Computed values

Calculations on scission of surface-bound CH3NH2 into surface-bound CH3 and NH2 on Ru(10-11) with rev-vdW-DF2 (remark: this method missed its lab check) yield an activation barrier from the adsorbed reactant of 1.63 eV and an energy of the transition state relative to the gas-phase reactant of 0.21 eV.
Calculations on the reaction Mo(Cp)* → Mo(cyclo[CCHCHCHCH])* + H* on Mo(111) with RPBE//rev-vdW-DF2 yield an activation barrier from the adsorbed reactant of 1.32 eV.
With RPBE//rev-vdW-DF2, we obtain for the dissociation of adsorbed AlHCl into adsorbed AlCl and H on Ir(111) (remark: a bond is so stretched that an adsorbate may be little more than its pieces) an activation barrier from the adsorbed reactant of 0.18 eV.
With RPBE//rev-vdW-DF2, we obtain for the reaction RhCp(CO)2* → Rh(cyclo[CCHCHCHCH])(CO)2* + H* on Rh(111) precovered with 5.1 H per nm² (1.57 nm² of surface per periodic cell) an activation barrier from the adsorbed reactant of 1.23 eV, an energy of the transition state relative to the gas-phase reactant of -0.09 eV and an energy of the transition state less that on the clean surface, both relative to the gas of 0.16 eV.